Computed values

- gas-phase reaction Sn(iPr-amd)2 → Sn(iPr-amd) + iPr-amd, iPr-amd: N,N'-diisopropylacetamidinato: PBE0-D3(BJ) d_min(Sn-N) to the leaving ligand in the reactant 2.196 Å, longest Sn-N bond length to the leaving ligand in the reactant 2.402 Å, total Wiberg-Mayer bond index to the leaving ligand 0.94, q_Bader(LG), reactant (LG = leaving group) -0.61 e, electronic dissociation energy to unrelaxed fragments 351 kJ/mol
- the gas-phase reaction Sn(iPr-fmd)2 → Sn(iPr-fmd) + iPr-fmd, iPr-fmd: N,N'-diisopropylformamidinato: PBE0-D3(BJ) d_min(Sn-N) to the leaving ligand in the reactant 2.188 Å, longest Sn-N bond length to the leaving ligand in the reactant 2.451 Å, total Wiberg-Mayer bond index to the leaving ligand 0.92, q_Bader(LG), reactant (LG = leaving group) -0.62 e, electronic dissociation energy to unrelaxed fragments 340 kJ/mol